First-principles data

CH₃-terminated α-cristobalite SiO₂(101) (4.9 Si-CH₃/nm²), N atom (in N2O; bonded to N and O) of reacted N2O (turned into CH3N2O (with CH3 from the slab, on Si)), adsorbed at an areal density of 0.61/nm² by PBEsol ΔSCF on r2SCAN+rVV10 geometries (remark: not checked against measurements; other products may be lower; less sure, as electrons probably drifted into a level that the hole pulls down) => core-level N 1s binding-energy shift (relative to N bonded to N and O in gaseous N2O) -5.41 eV
(0001) surface of β-Si₃N₄ with NH₂ and NH coverages of 6.0 and 6.0 nm⁻², N atom (in C6H18HfN3; bonded to 2 H and Hf; accepting an H bond from N) of the adsorbed product of the step N-Hf(NEtMe)3* + NH3 → N-Hf(NH2)(NEtMe)2* + HNEtMe (earlier: Hf(NEtMe)4 binds at N-H and loses NEtMe as HNEtMe), adsorbed at an areal density of 0.67/nm² by HSE06 ΔSCF on r2SCAN+rVV10 geometries (remark: not checked against measurements; the product may have lower forms) => N 1s core-level shift with respect to N bound to 3 H atoms in gaseous NH₃ -4.28 eV
wurtzite aluminum nitride, S-N pair (S_N–Nᵢ), charge 0, atom: N with 1 S at 1.67 Å and 3 Al at 1.80 to 2.10 Å, 1.7 Å from the defect by r2SCAN ΔSCF (remark: such values missed their lab check; less sure, as charge may have moved towards the hole) => ΔBE(N 1s) vs. defect-free bulk -0.10 eV, screening contribution to the N 1s binding-energy shift with respect to the pristine crystal 0.03 eV
(0001) face of ruthenium with 25% of its hcp hollows filled by oxygen in a 2×2 superstructure, N atom (in C2H6N; bonded to 2 C, and to Ru of the surface) of reacted Sn(NMe2)4 (split into C6H18N3Sn (on Ru) and C2H6N (on Ru)), adsorbed at an areal density of 0.99/nm² by RPBE ΔSCF on r2SCAN+rVV10 geometries (remark: not checked against measurements; other products may be lower) => vacuum-referenced N 1s binding-energy shift (using the adsorbate-free surface work function) relative to N bonded to 2 C and Sn in gaseous Sn(NMe2)4 -0.93 eV